Computed values

When lithium thioantimonate (Li₃SbS₄) (P-43m) is calculated with HSE06, the calculated least direct gap is 3.85 eV. We ran r2SCAN on Ba3Sr2Nb4O15 (P-3m1) and found that its net magnetic moment is 0.00 μB/atom.